Calculated properties

When NbC (Fm-3m) is measured, the zone-centre TO phonon is 17 THz, or 567 cm⁻¹ (zone-centre optical mode, TO and LO not distinguished). MS2 predicts that rock-salt niobium(IV) carbide (Fm-3m, cubic) has a TO phonon frequency at Γ of 544 1/cm.